Simulation summary

We ran r2SCAN+rVV10 on BiInF$_8$ in P6$_2$22 and found that its V/N is 17 Å³ per atom.
When K$_3$VO$_4$ (tripotassium orthovanadate) in P2$_1$3 is calculated with r²SCAN, the energy gain on self-trapping of an excess electron is 1.23 eV, the energy of the self-trapped electron level below the conduction band edge is 2.59 eV and the V-site electron polaron level below the conduction band edge is 2.59 eV.
When the (013) surface of PdGeP in Pbca is calculated with r2SCAN+rVV10, the E$_{surf}$ is 1.3 J/m2.
When CaPt$_2$Ge$_2$ in I4/mmm (ISPIN = 1) is calculated with r2SCAN+rVV10, the ΔH$_f$ is -0.8 eV/atom.
When Si: the Si(001) surface with 3 P and 3 H added, and 2 Si removed, structure c1f987 is calculated with our DFT code (PBEsol), the energy relative to the starting structure is -3.31 eV.
We ran the study of a defect (r2SCAN, against HSE06's band edges) on H in an interstitial position ($\mathrm{H_{i}}$) in MgAs$_4$ in P4$_1$2$_1$2 and found that its ΔE$_f$ of the defect at midgap under optimal growth conditions for its formation is 1.56 eV.
When the (01$\bar{1}$2) surface of BiTeI (bismuth tellurium iodide) in P3m1 is calculated with r2SCAN+rVV10, the E$_{surf}$ is 0.3 J/m2.
When TaPt$_5$Si in P4/nmm is calculated with r²SCAN, the V/N is 16 Å³ per atom.
We ran r²SCAN on Dy$_6$Ni$_{16}$Ga$_7$ in Fm$\bar{3}$m and found that its V/N is 15 Å³ per atom.
We ran r²SCAN on H in an interstitial position ($\mathrm{H_{i}}$) in NdIrSi$_3$ in I4mm (remark: 4f moments left out) and found that its binding energy of a single interstitial H atom is -0.58 eV, its relaxation volume of one H interstitial is 3.9 Å3 and its change in total magnetization of the cell upon insertion of one H atom is 0.00 Bohr magnetons.
We ran VASP (HSE06 on PBE+U geometries) on Ga$_{18}$In$_{18}$N$_{36}$:Hg (thickness 250 nm, background doping 1e17 cm⁻³) and found that its defect level above the VBM is 0.7562 eV and its log₁₀ τ$_{SRH}$ is -7.78 s.
We ran r²SCAN on RbNa$_2$VO$_4$ in I$\bar{4}$2m and found that its theoretical density is 3.27 g cm⁻³, its E$_{compound}$ − E$_{competing}$ phases is 9 meV/atom and its crystal binding energy relative to isolated atoms is 4.72 eV/atom.